Simulation summary

1. WMoGe2Si2 (Amm2): r2SCAN meta-GGA density of states within about 0.4 eV of the Fermi energy 0.154 states/eV per atom
2. bcc V: DFT-LDA density of states within about 0.4 eV of the Fermi energy 1.573 states/eV per atom
3. N4 Nb1 Ti3 (#65), N-site C (CN) (next to 1 Nb and 5 Ti), with 6.25% carbon: r2SCAN meta-GGA density of states within about 0.4 eV of the Fermi energy 0.412 states/eV per atom
4. Ga13 Ge2 (#166): r2SCAN meta-GGA (remark: doubtful) density of states within about 0.4 eV of the Fermi energy 0.251 states/eV per atom
5. Mo1 P4 Ta2 W1 (#38): PW91 density of states within about 0.4 eV of the Fermi energy 0.345 states/eV per atom
6. GeSSe (P3m1): r2SCAN+rVV10 density of states within about 0.4 eV of the Fermi energy 0.174 states/eV per atom
7. C3 Hf1 Ta2 (#164): DFT (PBEsol) density of states within about 0.4 eV of the Fermi energy 0.281 states/eV per atom
8. C1 Hf1 N4 Zr4 (#8), neutral interstitial C (Cᵢ), 30 atoms/cell: DFT (PBE) density of states within about 0.4 eV of the Fermi energy 0.276 states/eV per atom
9. C1 N2 Ti2 V1 (#156), neutral N vacancy defect (Va_N) (next to 3 Ti and 3 V), 24 atoms/cell: DFT (PBEsol) density of states within about 0.4 eV of the Fermi energy 0.443 states/eV per atom
10. Ni2 Pd1 Pt1 Si4 (#6), neutral Si antisite on the Pt site (SiPt), 32 atoms/cell: r2SCAN+rVV10 density of states within about 0.4 eV of the Fermi energy 0.328 states/eV per atom
11. Ag3 Au1 Pb3 Sb1 (#25): DFT (PBEsol) density of states within about 0.4 eV of the Fermi energy 0.357 states/eV per atom
12. TaSnS2 (P63/mmc): r2SCAN meta-GGA density of states within about 0.4 eV of the Fermi energy 0.293 states/eV per atom